r²SCAN gives Ni2 Sb1 Sn1 [P6̄m2] (ε_biax = +2.25% in the (112̄0) plane) an a of 3.981 Å, a c-axis length of 5.180 Å, a crystallographic density D_x of 8.558 g cm⁻³, an average distance from each atom to its closest neighbor of 2.583 Å, a shortest Sb nearest-neighbour distance of 2.601 Å and a first-shell Sb bond distance (max.) of 2.620 Å.
PBEsol predicts that N2 Sr1 Zr1 [I4̄2d] has a mean atomic volume of 17 Å³/atom.